DFT results

formula	space group	system	method	remark	result
clean TiN(100)	-	(2,4-dimethylpentadienyl)(ethylcyclopentadienyl)ruthenium adsorbed on a full inhibitor layer of bis(dimethylamino)dimethylsilane (bound by SiMe2(NMe2)2 → SiC4H12N* + C2H6N*; 1.1 per nm²), cell footprint 1.78 nm²	transition-state theory on r²SCAN+rVV10	not checked against measurements; its electronic state is in doubt; with estimated vibrations	Arrhenius E_des for intact molecular desorption at 250 °C 0.63 eV; log10 of the prefactor of molecular desorption in s⁻¹ at 250 °C 18.9; log10[k_des,mol (s⁻¹)] at 150 °C 11.4; log10[k_des,mol (s⁻¹)] at 250 °C 12.8
NiAl (nickel monoaluminide)	Pm-3m	isolated [110] nanowire with a diameter of 1.15 nm, made, 36 atoms/cell, cell formula Al18Ni18	r²SCAN	-	fractional coordination loss 1 − ⟨Z⟩/Z_bulk of the ideal cut (neighbors within 2.97 Å) 22 %; fraction of atoms with CN < CN_bulk in the ideal bulk-truncated structure 67 %
gas-phase DEA pathway from S(OH)2 to the fragment anion OH⁻ and its neutral counterpart S(OH)	-	-	r²SCAN-D4//ωB97X-D3(BJ)	not checked against measurements	0 K thermochemical threshold energy 1.42 eV
model native oxide of Mo: a-MoO3, 4.1 OH nm⁻²	-	reaction O-[C6H11]* + MoO2Cl2 → O-MoO2Cl* + [C6H11]Cl at a full inhibitor layer of 3-hexyne (bound by hexyne + H* → C6H11*; 2.7 per nm²), less one molecule per cell,, 1.46 nm² surface unit cell, gas-phase pressure of 10 Pa	transition-state theory on optB88-vdW//r²SCAN+rVV10	not checked against measurements; an unconfirmed saddle; one patch of a glass that a learned potential made; with estimated vibrations	log10[k(400 °C)/s⁻¹] for the adsorbed precursor state reacting -2.7